crystal & space group & system & method & remark & result \\
\hline
Rb2Cr2O7 & C2/c & electrons & r2SCAN+SOC & The electrons are so heavy that they may hop rather than move in bands, which the calculation assumes & thermoelectric power (TEP) at 600 K with doping of 1e+18 per cubic centimetre -834 uV/K; thermoelectric power (TEP) at 600 K with doping of 1e+19 per cubic centimetre -636 uV/K; thermoelectric power (TEP) at 600 K with doping of 1e+20 per cubic centimetre -438 uV/K; thermoelectric power (TEP) at 600 K with doping of 1e+21 per cubic centimetre -238 uV/K \\
PtN$_2$S$_2$ & C2/m, no. 12 & p-type conduction & r2SCAN+SOC & - & thermoelectric power (TEP) at 600 K with doping of 1e+18 per cubic centimetre 836 uV/K; thermoelectric power (TEP) at 600 K with doping of 1e+19 per cubic centimetre 638 uV/K; thermoelectric power (TEP) at 600 K with doping of 1e+20 per cubic centimetre 439 uV/K; thermoelectric power (TEP) at 600 K with doping of 1e+21 per cubic centimetre 238 uV/K \\
Zr$_2$TiSnO$_8$ & P2, no. 3 & p-type conduction & HSE06+SOC & - & thermoelectric power (TEP) at 600 K with doping of 1e+18 per cubic centimetre 810 uV/K; thermoelectric power (TEP) at 600 K with doping of 1e+19 per cubic centimetre 612 uV/K; thermoelectric power (TEP) at 600 K with doping of 1e+20 per cubic centimetre 415 uV/K; thermoelectric power (TEP) at 600 K with doping of 1e+21 per cubic centimetre 225 uV/K \\
BaAl$_2$(P$_2$O$_7$)$_2$ & P$\bar{1}$, no. 2 & p-type conduction & HSE06+SOC & - & thermoelectric power (TEP) at 600 K with doping of 1e+18 per cubic centimetre 781 uV/K; thermoelectric power (TEP) at 600 K with doping of 1e+19 per cubic centimetre 582 uV/K; thermoelectric power (TEP) at 600 K with doping of 1e+20 per cubic centimetre 384 uV/K; thermoelectric power (TEP) at 600 K with doping of 1e+21 per cubic centimetre 186 uV/K \\
Rb$_2$O$_2$H$_2$SeCl$_4$ & Cmc2$_1$, no. 36 & p-type conduction & HSE06+SOC & - & thermoelectric power (TEP) at 600 K with doping of 1e+18 per cubic centimetre 696 uV/K; thermoelectric power (TEP) at 600 K with doping of 1e+19 per cubic centimetre 498 uV/K; thermoelectric power (TEP) at 600 K with doping of 1e+20 per cubic centimetre 303 uV/K; thermoelectric power (TEP) at 600 K with doping of 1e+21 per cubic centimetre 124 uV/K \\
Bi3O4F & P2/c & electrons & r2SCAN+SOC & - & thermoelectric power (TEP) at 600 K with doping of 1e+18 per cubic centimetre -548 uV/K; thermoelectric power (TEP) at 600 K with doping of 1e+19 per cubic centimetre -353 uV/K; thermoelectric power (TEP) at 600 K with doping of 1e+20 per cubic centimetre -182 uV/K; thermoelectric power (TEP) at 600 K with doping of 1e+21 per cubic centimetre -89 uV/K \\
silver hexafluorotantalate & P4$_2$/mcm, no. 132 & n-type carriers & HSE06+SOC & The electrons are so heavy that they may hop rather than move in bands, which the calculation assumes & thermoelectric power (TEP) at 600 K with doping of 1e+18 per cubic centimetre -792 uV/K; thermoelectric power (TEP) at 600 K with doping of 1e+19 per cubic centimetre -594 uV/K; thermoelectric power (TEP) at 600 K with doping of 1e+20 per cubic centimetre -397 uV/K; thermoelectric power (TEP) at 600 K with doping of 1e+21 per cubic centimetre -209 uV/K \\
rock salt barium sulfide & Fm$\bar{3}$m, no. 225 & p-type conduction & HSE06+SOC & - & thermoelectric power (TEP) at 600 K with doping of 1e+18 per cubic centimetre 754 uV/K; thermoelectric power (TEP) at 600 K with doping of 1e+19 per cubic centimetre 556 uV/K; thermoelectric power (TEP) at 600 K with doping of 1e+20 per cubic centimetre 363 uV/K; thermoelectric power (TEP) at 600 K with doping of 1e+21 per cubic centimetre 193 uV/K \\
Y(SeO3)F & P21/c & holes & r2SCAN+SOC & - & thermoelectric power (TEP) at 600 K with doping of 1e+18 per cubic centimetre 790 uV/K; thermoelectric power (TEP) at 600 K with doping of 1e+19 per cubic centimetre 592 uV/K; thermoelectric power (TEP) at 600 K with doping of 1e+20 per cubic centimetre 393 uV/K; thermoelectric power (TEP) at 600 K with doping of 1e+21 per cubic centimetre 194 uV/K \\
Ti$_3$GeO$_8$ & C222, no. 21 & n-type carriers & r2SCAN+SOC & - & thermoelectric power (TEP) at 600 K with doping of 1e+18 per cubic centimetre -658 uV/K; thermoelectric power (TEP) at 600 K with doping of 1e+19 per cubic centimetre -460 uV/K; thermoelectric power (TEP) at 600 K with doping of 1e+20 per cubic centimetre -264 uV/K; thermoelectric power (TEP) at 600 K with doping of 1e+21 per cubic centimetre -85 uV/K \\
La$_2$Zr$_2$O$_5$S$_2$ & I4/mmm, no. 139 & n-type carriers & HSE06+SOC & - & thermoelectric power (TEP) at 600 K with doping of 1e+18 per cubic centimetre -535 uV/K; thermoelectric power (TEP) at 600 K with doping of 1e+19 per cubic centimetre -337 uV/K; thermoelectric power (TEP) at 600 K with doping of 1e+20 per cubic centimetre -142 uV/K; thermoelectric power (TEP) at 600 K with doping of 1e+21 per cubic centimetre -56 uV/K \\
BaYSe$_2$F & P4/mmm, no. 123 & n-type carriers & r2SCAN+SOC & - & thermoelectric power (TEP) at 600 K with doping of 1e+18 per cubic centimetre -488 uV/K; thermoelectric power (TEP) at 600 K with doping of 1e+19 per cubic centimetre -293 uV/K; thermoelectric power (TEP) at 600 K with doping of 1e+20 per cubic centimetre -123 uV/K \\
CaCuScTe$_3$ & P2$_1$/m, no. 11 & p-type conduction & HSE06+SOC & - & thermoelectric power (TEP) at 600 K with doping of 1e+18 per cubic centimetre 533 uV/K; thermoelectric power (TEP) at 600 K with doping of 1e+19 per cubic centimetre 343 uV/K; thermoelectric power (TEP) at 600 K with doping of 1e+20 per cubic centimetre 173 uV/K; thermoelectric power (TEP) at 600 K with doping of 1e+21 per cubic centimetre 44 uV/K \\
NaLiS & P4/nmm & electrons & HSE06+SOC & - & thermoelectric power (TEP) at 600 K with doping of 1e+18 per cubic centimetre -439 uV/K; thermoelectric power (TEP) at 600 K with doping of 1e+19 per cubic centimetre -246 uV/K; thermoelectric power (TEP) at 600 K with doping of 1e+20 per cubic centimetre -89 uV/K \\
MgSeO$_3$·2H$_2$O & P2$_1$/c, no. 14 & p-type conduction & HSE06+SOC & The holes are so heavy that they may hop rather than move in bands, which the calculation assumes & thermoelectric power (TEP) at 600 K with doping of 1e+18 per cubic centimetre 792 uV/K; thermoelectric power (TEP) at 600 K with doping of 1e+19 per cubic centimetre 593 uV/K; thermoelectric power (TEP) at 600 K with doping of 1e+20 per cubic centimetre 396 uV/K; thermoelectric power (TEP) at 600 K with doping of 1e+21 per cubic centimetre 203 uV/K \\
LaYCu$_2$O$_4$ & P$\bar{3}$m1, no. 164 & n-type carriers & r2SCAN+SOC & - & thermoelectric power (TEP) at 600 K with doping of 1e+18 per cubic centimetre -692 uV/K; thermoelectric power (TEP) at 600 K with doping of 1e+19 per cubic centimetre -493 uV/K; thermoelectric power (TEP) at 600 K with doping of 1e+20 per cubic centimetre -298 uV/K; thermoelectric power (TEP) at 600 K with doping of 1e+21 per cubic centimetre -120 uV/K \\